formula; space group; case; theory; result
RuPd7; Fm-3m, cubic; nickel dopant on a ruthenium site (NiRu), site fraction 1/4; r2SCAN; density of states within about 0.4 eV of the Fermi level 1.592 states/eV per atom
CoFe; Pm-3m; Be substituting for Fe, 1 in 16; LDA; "density of states within about 0.4 eV of the Fermi level 0.971 states/eV per atom; spin polarisation near the Fermi level -60.29 %; net spin moment of the cell 65.23 μB; largest spin moment on one atom 2.582 μB"
ordered AlAs0.5Sb0.5; C2/m, monoclinic; selenium dopant on an antimony site (SeSb), site fraction 1/18; HSE12s; density of states within about 0.4 eV of the Fermi level 0.294 states/eV per atom
Ca5Ag2Cd; Fmmm, orthorhombic; magnesium dopant on a silver site (MgAg), site fraction 1/8; HSE06; density of states within about 0.4 eV of the Fermi level 0.596 states/eV per atom